Calculated properties

At the PBE+U level, Na5Mn7O16 in P2/m shows a formation energy from the elements of -1.92 eV per atom. At the LDA level, CuGaF2Cl2 in P4mm shows a formation energy from the elements of -1.51 eV per atom. According to MACE-MPA-0 (machine-learned potential), ordered Ga0.5Al0.5As in P3m1 has a formation energy from the elements of -0.42 eV per atom. According to GGA-PBE, Pb3Zr2S7 in I4/mmm (remark: doubtful: it includes the strain energy of another functional's geometry) has a formation energy from the elements of -0.84 eV per atom.